Simulation summary

crystal, symmetry, case, experiment, functional, result
In2NTi6, Fm-3m, -, -, HSE06 hybrid DFT, lowest optical phonon frequency at Γ (imaginary shown as negative) -166.0 cm^-1
potassium azide, R-3m, -, "KN3 (I4/mcm): electronic permittivity 2.3, size of the birefringence 0.14 (at 589 nm, approximate value)", r2SCAN meta-GGA, lowest optical phonon frequency at Γ (imaginary shown as negative) 123.6 cm^-1; average ε_∞ 2.141; zero-frequency electronic refractive index (directional average) 1.463; birefringence n_∥ − n_⊥ relative to the optic axis 0.358
CuGa2Ir2Ti2V, P-4m2, -, -, r2SCAN meta-GGA, lowest optical phonon frequency at Γ (imaginary shown as negative) 82.04 cm^-1
AsGaNa, C2/m, "-3% (001) biaxial strain, out-of-plane dimension fixed", -, PET-OMat-S (machine-learned potential), lowest optical phonon frequency at Γ (imaginary shown as negative) 76.61 cm^-1